Computed values

| compound | symmetry | case | functional | remark | result |
|---|---|---|---|---|---|
| amorphous InGaZnO4 of low density (5.24 g/cm³) | - | Ga atom (bonded to 4 O; 2.24 Å from the defect) at an O vacancy (charge +2; the missing O was bonded to 1 In and 2 Ga; nearest metals Ga at 1.9 Å, Ga at 2.2 Å, In at 2.7 Å, Ga at 3.2 Å and Zn at 3.5 Å) | DFT (r2SCAN) | such values missed their lab check; a learned potential made the glass | C_Q (e²qQ/h) of ⁷¹Ga 16.9 MHz; electric-field-gradient (EFG) asymmetry η 0.58 |
| hexafluoroacetylacetone (enol) adsorbed on bare Si0.5Ge0.5(100), with buckled dimers (p(2×2)) | - | adsorbed without dissociation, 0.82/nm² | r2SCAN+rVV10 | this method missed its lab check; one random arrangement of the alloy | adsorption energy E_ads (negative = exothermic) -2.57 eV |
| short-circuited SrRuO3/BaTiO3/SrRuO3 (001) capacitor with a tetragonal P4mm film and RuO2-terminated electrodes | - | 17 cation planes thick, ending in BaO, cubic perovskite SrRuO3 strained to fit the film, abrupt single-domain model, with La in place of all the outermost cations at its top interface, polarized away from the top interface | r2SCAN+rVV10 | not checked against measurements; sensitive to spin; a band edge is near the Fermi level in r2SCAN+rVV10, so carriers may spill into the film | electric displacement field (D) at the film midplane 31.3 μC/cm² |
| ruthenium monosilicide | Pm-3m, #221 | Ru_Si–V_Si defect complex | DFT (r2SCAN) | not checked against measurements; uses lower magnetic states in which it wasn't relaxed | binding energy of the complex (positive means attraction) for Si vacancy and Ru on Si's site -0.02 eV |
| reaction Ni(iPr-amd)2* + H* → Ni(iPr-amd)* + HiPr-amd* on Ni-terminated δ-Ni2Si(100) (axes b < a < c) | - | HiPr-amd: N,N'-diisopropylacetamidine, iPr-amd: N,N'-diisopropylacetamidinate | RPBE//rev-vdW-DF2 | this method puts whole depositions too far uphill | ΔE of reaction with adsorbates at infinite separation -1.98 eV |
| bare Cu(111) | - | reaction RuO4 → RuO3* + O* at a full inhibitor layer of 1,2,4-triazole (bound by triazole → C2H2N3* + ½ H2; 5.4 per nm²), 1.48 nm² cell, gas at 10 Pa | transition-state theory on optB88-vdW//r2SCAN+rVV10 | not checked against measurements; from a constrained structure, not a true saddle; the inhibitors move aside, over an unknown barrier; the rate leaves out the wait in a deeper state, so may be far too fast; the top may be a constrained point on the way into the layer; with estimated vibrations | log10 of the net rate per site in s⁻¹ at 150 °C, ignoring competing reactions -3.3; log10 of the net rate per site in s⁻¹ at 250 °C, ignoring competing reactions -5.0; log10 of the net rate per site in s⁻¹ at 350 °C, ignoring competing reactions -6.1 |
| antipolar orthorhombic (Pbca) Hf0.5Zr0.5O2 with Co on 9.38% of the cation sites and compensating vacancies on 4.69% of the O sites | - | stress-free, one quasi-random Zr15Hf14Co3O61 cell | DFT-LDA | not checked against measurements | energy difference from the polar Pca2_1 phase, E − E(Pca2_1) -11.0 meV per formula unit |
| HfN | Fm-3m | Na migration by the interstitial mechanism | RPBE on r2SCAN geometries | not checked against measurements | migration energy for three-dimensional diffusion 1.11 eV; highest saddle-point energy along the Na diffusion path relative to bulk Na 10.85 eV |
| electron-attachment-induced cleavage of vapor-phase BiF2 into neutral BiF and the atomic fluorine anion | - | - | CCSD(T)//ωB97X-D3(BJ) | not checked against measurements | 0 K thermochemical threshold energy 0.44 eV |
| bare W(110) surface | - | tricarbonyl(cycloheptatriene)molybdenum adsorbed on a full inhibitor layer of acetic acid (bound by AcOH → C2H3O2* + ½ H2; 7.4 per nm²), less one molecule per cell,, in-plane cell area 1.48 nm², pressure of the gas 10 Pa | transition-state theory on rev-vdW-DF2//r2SCAN+rVV10 | not checked against measurements; with estimated vibrations | log10 of the equilibrium site occupancy (fraction of sites) by the intact molecule at 250 °C, neglecting reactions -10.6 |
| CH3N(C)CH2* → CH3N(C)CH* + H* on Ni(111) | - | - | RPBE//rev-vdW-DF2 | - | E_TS − E_IS, with the adsorbed reactant as initial state 0.86 eV |
| Cu native-oxide surrogate, Cu2O(100) with 5.6 bridging OH per square nanometer | - | reaction Ru(EtCp)2 → C14H17Ru* + H* (by C-H scission, and then H2O leaves to the gas, taking the surface's OH with it; Ru(EtCp)2 = bis(ethylcyclopentadienyl)ruthenium), in-plane cell area 1.43 nm², pressure of the gas 10 Pa | transition-state theory on optB88-vdW//r2SCAN+rVV10 | r2SCAN+rVV10 missed its lab check on sticking probabilities; an upper limit | log10 of the net rate per site in s⁻¹ at 150 °C, ignoring competing reactions -5.5; log10 of the net rate per site in s⁻¹ at 250 °C, ignoring competing reactions -4.5; log10 of the net rate per site in s⁻¹ at 350 °C, ignoring competing reactions -3.8; log10 of the net rate per site in s⁻¹ at 450 °C, ignoring competing reactions -3.3 |
| gaseous LaO | - | name: lanthanum monoxide | ωB97M-V//ωB97X-D3(BJ) | - | E(cation, optimized) − E(cation, neutral geometry) -0.14 eV |
| interstitial O solute at the asymmetric Σ17 grain boundary in fluorite-phase CoSi2 with boundary planes (1 -5 5) and (-7 -1 1) and misorientation angle 61.9° | - | rank 26 among 77 sites, lowest MLIP energy first, solute density 0.99 nm⁻² | DFT (PBEsol) | not checked against measurements; may depend on the cell's size | energy of segregation from the most favourable site in bulk CoSi2 (negative if exothermic) -0.25 eV |
| Mo substituting for Sc at the Σ5 (210)[001] symmetric tilt grain boundary in L12 Al3Sc | - | 0.89 solute atoms per nm² | PBEsol + Landauer transport | the same calculation in r2SCAN missed its lab check on pure metals' clean boundaries; may not be converged | solute-induced increase in specific grain boundary resistance 0.17 fΩ m²; ASR (area-specific resistance) 1.65 fΩ m²; R̄ 48.8 %; Landauer conductance per unit cross-sectional area 0.2960 ×10¹⁵ S/m² |
| wurtzite GaN alloyed with Sc at 50% of cation sites, with Sc filling contiguous (0001) planes in turn | - | fully relaxed Ga24Sc24N48 supercell, single-domain | DFT (r2SCAN) | not checked against measurements | piezoelectric tensor component e33 1.13 C/m2; piezoelectric tensor component e31 -0.35 C/m2; piezoelectric tensor component e15 -0.29 C/m2; effective piezoelectric stress coefficient e31,f of a clamped film -0.89 C/m2 |
| hydroxylated bixbyite In2O3(111), with 3.4 bridging OH per nm² | - | C atom (in C2H5S; bonded to 2 H, C and S) of the adsorbed product of the step OH* + EtSH → SEt* + H2O, coverage 0.56 per nm² | r2SCAN ΔSCF on r2SCAN+rVV10 geometries | not checked against measurements; the product may have lower forms | core-level C 1s binding-energy shift (relative to C bonded to 2 H, C and S in gaseous EtSH) -1.91 eV; initial-state part of the C 1s shift (relative to C bonded to 2 H, C and S in gaseous EtSH) -0.40 eV; final-state (screening) part of the C 1s shift (relative to C bonded to 2 H, C and S in gaseous EtSH) -1.51 eV |
| cyclo[CH2CH2CH2CH2CH]* → cyclo[CH2CH2CH2CHCH]* + H* on Mo(321) | - | - | rev-vdW-DF2 | this method missed its lab check | E_TS − E_IS, with the adsorbed reactant as initial state 0.15 eV |
| a-InGaZnO (In:Ga:Zn = 1:1:2) | - | Ga atom (bonded to 4 O; 3.59 Å from the defect) at an O vacancy holding one H (charge +1; as H on metal; the missing O was bonded to 2 In and 2 Zn; nearest metals Zn at 1.9 Å, In at 2.1 Å, In at 2.5 Å, Zn at 3.0 Å and Ga at 3.4 Å) | HSE06 on r2SCAN geometries | such values missed their lab check; a learned potential made the glass | C_Q (e²qQ/h) of ⁷¹Ga -11.0 MHz |
| Si dangling bond back-bonded to three Si atoms near the Si2N2O/Si(001) interface | - | 1.0 Å into the Si from interface 2, total charge +1, reaction: Si-H → bare Si + H in a nearby bond | HISS + transition-state theory with a kT/h prefactor | one path at one site in one model; the products have a lower arrangement; the same calculation in HSE06 missed its lab check | log10 of the ZPE-corrected reverse rate constant in s⁻¹ at 125 °C 6.5; log10 of the ZPE-corrected reverse rate constant in s⁻¹ at 400 °C 9.4 |
| Si–N bond cleavage in Si(CH3)(OH)2-NHSiH3 (a cluster model of SiCN) by H3PO4 in aqueous solution | - | 3 additional explicit water molecules, 1 M etchant, associative mechanism | ωB97M-V/SMD//B3LYP-D4 | this method missed its lab check | ΔG of the reactant complex vs. separated reactants (25 °C) 20.7 kJ mol⁻¹; G_rel of the 1st TS (forming Si–O bond, 25 °C, zero at separated reactants) 43.7 kJ mol⁻¹; ΔG(separated reactants → intermediate adduct) at 25 °C 9.7 kJ mol⁻¹; Gibbs energy at 25 °C of the second transition state, where the silicon–nitrogen bond breaks, referenced to infinitely separated reactants 11.1 kJ mol⁻¹; Gibbs free energy change from the separated reactants to the product complex at 25 °C -34.6 kJ mol⁻¹ |
| cubic Y2O3 | Ia-3 | Ru on Y's site, on the 8a site with 6 O neighbours at a mean 2.28 Å | r2SCAN with HSE06 band edges | not converged with the cell's size; less sure for a partly filled d or f shell; a charge may not be stable; the carriers may be the host's own; the host's gap may be too narrow | trap level E_t − E_v (3+/2+) 0.24 eV; trap depth E_c − E_t (3+/2+) 5.41 eV |
| amorphous Si3N4 with 4.3 NH2 and 4.3 NH per nm² | - | reaction C2F3O2* + H2 → CF3COOH + H* at a full inhibitor layer of CF3COOH (bound by CF3COOH + NH2* → C2O2F3* + NH3; 3.4 per nm²), 1.16 nm² cell, gas at 10 Pa | transition-state theory on r2SCAN+rVV10 | this method missed its lab check on layers' densities and losses; its edge-sharing tetrahedra may be unusually reactive; one patch of a glass that a learned potential made; the slab has a lower form | Arrhenius parameter E_a for the rate constant from the adsorbed state at 250 °C 1.98 eV; log10 of the pre-exponential factor for the reaction from the adsorbed state in s⁻¹ at 250 °C 10.0; log10 of the rate constant from the adsorbed state in s⁻¹ at 250 °C -9.1; log10(k_rev/s⁻¹) at 250 °C -2.4; Arrhenius activation energy for product desorption into the gas phase at 250 °C 0.80 eV; log10 of the pre-exponential factor for product desorption in s⁻¹ at 250 °C 17.1 |
| 2H-tungsten(IV) selenide | - | nitrogen–hydrogen complex (N_Se–H_i), 2H polytype, at the measured lattice, charge 0, C3v symmetry, local vibrational mode: the 3rd highest of 5 | hybrid DFT (HSE06) | - | harmonic frequency 599 cm^-1 |
| ordered Hf0.5Zr0.5O2 | P21, #4 | zirconium-site chromium, atomically ordered alloy | r2SCAN with HSE06 band edges | less sure for a partly filled d or f shell; the host's gap may be too narrow; this method missed its lab check | trap level E_t − E_v (2+/1+) 0.91 eV; trap depth E_c − E_t (2+/1+) 4.79 eV; trap level E_t − E_v (1+/0) 1.43 eV; trap depth E_c − E_t (1+/0) 4.27 eV; trap level E_t − E_v (0/1−) 2.03 eV; trap depth E_c − E_t (0/1−) 3.67 eV |
| SiOCH, modeled as methylated amorphous SiO2 with 2.8 Si-CH3 and 1.4 OH per nm² | - | MoCl5 adsorbed on a full inhibitor layer of butylphosphonic acid (bound by BuPO3H2 + OH* → PC4H10O3* + H2O; 0.7 per nm²), in-plane cell area 1.45 nm² | r2SCAN+rVV10 | not checked against measurements; one patch of a glass that a learned potential made; the slab may have a lower form | molecular adsorption energy, E(surface + molecule) − E(surface) − E(molecule) -1.42 eV |
| carbon dangling bond back-bonded to three silicon atoms near the interface of SiO2 on the polar basal faces of 4H-SiC (model #3) | - | 0.8 Å into the 4H-SiC from interface 2, the C face, (000-1), of 4H-SiC against SiO2, total charge 0, reaction: C• + H2 → C-H + H | r2SCAN+rVV10 | one path at one site in one model; the same calculation in HSE06 missed its lab check | barrier for the forward reaction 0.61 eV; reverse barrier 0.48 eV; ΔE_rxn 0.13 eV |
| wurtzite-type CoO(0001) surface with a bridging OH coverage of 5.7 nm⁻² (model of the native oxide of Co) | - | reaction [C2H3O2]* + Hf(NMe2)4 → NMe2* + [C2H3O2]Hf(NMe2)3* (Hf(NMe2)4 = tetrakis(dimethylamido)hafnium) at a full inhibitor layer of acetic acid (bound by AcOH + OH* → C2H3O2* + H2O; 5.7 per nm²), less one molecule per cell,, in-plane cell area 1.40 nm² | optB88-vdW//r2SCAN+rVV10 | not checked against measurements; other bonds change too; the top may be a constrained point on the way into the layer; this method nearly closes the oxide's gap | transition-state energy relative to the separated reactants 1.40 eV |
| pair of neutral Cr and Mo atoms in vacuum | - | for the lowest-energy unrestricted determinant found | scalar-relativistic LDA | unlike r2SCAN's | number of spin-up minus spin-down electrons with the atoms 0.4 Å apart 0.00; number of spin-up minus spin-down electrons with the atoms 0.5 Å apart 2 |
| gas-phase reaction [Cu(OMe)]2 → 2 Cu(OMe) | - | - | a collision-limit estimate on ωB97M-V//PBE0-D3(BJ) | not checked against measurements; unsure, as CCSD(T) disagrees | upper-limit estimate of log10(k_∞ / s⁻¹) at T = 200 °C -3.3; upper-limit estimate of log10(k_∞ / s⁻¹) at T = 300 °C 0.4; upper-limit estimate of log10(k_∞ / s⁻¹) at T = 400 °C 3.0 |
| reaction Rh(C2H4)2(Cp)* → Rh(C2H4)(Cp)* + C2H4* on Rh(111) precovered with 10.2 O per nm² | - | slab cell with a surface area of 1.57 nm² | optB88-vdW//rev-vdW-DF2 | the same calculation in rev-vdW-DF2 missed its lab check on clean surfaces' barriers; it binds differently on the clean surface | ΔE_TS relative to the clean surface (gas-phase reference for both) -1.19 eV |
| gas-phase ion-pair formation e⁻ + TiMe4 → TiMe3⁺ + CH3⁻ + e⁻ | - | - | B2GP-PLYP-D3(BJ)//ωB97X-D3(BJ) | not checked against measurements | 0 K thermochemical threshold energy 9.63 eV |